With r2SCAN, we obtain for Rh3IrAl4 (space group P4/mmm) (at 2.5 GPa) a theoretical energy gap of 0.00 eV. With HSE06, we obtain for LiGdS₂ (space group No. 166) (cell parameters taken from GdInS₂) a theoretical energy gap of 2.78 eV. Calculations on IrY₄Te₃ (space group No. 139) with PBEsol yield a theoretical energy gap of 0.00 eV. Calculations on L12 CrPt3 (space group Pm-3m) (+3% biaxial strain in the (110) plane, other dimensions held) with r2SCAN yield a theoretical energy gap of 0.00 eV. With PBEsol+D3, we obtain for Ga₂CaS₄ (space group No. 87) a theoretical energy gap of 2.94 eV. Experimentally, Ga2CaS4 (orthorhombic, Fddd) has a band gap of 4.2 eV. Calculations on MnSbS₂Br (space group No. 12) with r2SCAN+rVV10 yield a theoretical energy gap of 1.19 eV. With GW (G0W0 from r2SCAN), we obtain for GaSF (space group No. 156) (pressure: 2 GPa) a theoretical energy gap of 5.51 eV. With HSE06, we obtain for Ga₂Tl₂S₃Te (space group No. 6) a theoretical energy gap of 0.73 eV. Calculations on GaAlSr₆O₂ (space group No. 139) with HISS yield a theoretical energy gap of 0.00 eV. Calculations on Tl3AsO4 (space group P-43n) with WC yield a theoretical energy gap of 1.55 eV. With HSEsol, we obtain for B2 LaSb a theoretical energy gap of 0.00 eV. When LaSb (NaCl type, Fm-3m) is measured, the band gap is 0 eV (a metal, no gap). With r2SCAN, we obtain for CaBaP (space group No. 129) a theoretical energy gap of 0.00 eV. Calculations on Zr₆N (space group No. 162) (+0.5% [112̄0] uniaxial strain) with LDA yield a theoretical energy gap of 0.00 eV. Calculations on CoIrV₂ (space group No. 166) with OFR2 (remark: not the ground state; doubtful) yield a theoretical energy gap of 0.00 eV. With HSE06, we obtain for GaHg₂CuS₄ (space group No. 121) a theoretical energy gap of 1.14 eV. With HSE06, we obtain for SnCdPb₂S₄ (space group No. 123) a theoretical energy gap of 0.41 eV.